formula & symmetry & method & reflection dip wavelength λ_dip [nm] & reflectivity at the dip [%] \\
\hline
tetragonal Y3Ru2Ga & P4/mmm, tetragonal & r²SCAN & 530 & 44 \\
Sr2Au3Al4Si & P-4m2 & r²SCAN & 410 & 48 \\
Ca2La2Ru & P4/mmm & r²SCAN & 400 & 42 \\
tetragonal La2Sb & I4/mmm, tetragonal & r2SCAN+rVV10 & 440 & 37 \\
tetragonal Y2CrZnC & P4/mmm, tetragonal & r²SCAN & 670 & 44 \\
Sc2ZnAl3 & Fmmm & r²SCAN & 450 & 43 \\
hexagonal YRh3Sn2 & P6/mmm, hexagonal & r²SCAN & 520 & 43 \\
monoclinic Ti3TaC & C2/m, monoclinic & r²SCAN & 400 & 45 \\
hexagonal Nb2BAs & P6_3/mmc, hexagonal & r²SCAN & 520 & 44 \\
monoclinic Ca2AgAu & P2_1/m, monoclinic & r²SCAN & 490 & 55 \\
tetragonal AuAlBi & P4/nmm, tetragonal & r²SCAN & 520 & 65 \\
hexagonal Ti2AuN & P6_3/mmc, hexagonal & r²SCAN & 630 & 50 \\
WNi2 & Immm & r²SCAN & 560 & 57 \\
cubic ZrCoRhSn & F-43m, cubic & r²SCAN & 420 & 46 \\
rhombohedral Mg2Ni3In2 & R3m, rhombohedral & r²SCAN & 450 & 37 \\
La6Mg2FeCo & R3m & r²SCAN & 460 & 47 \\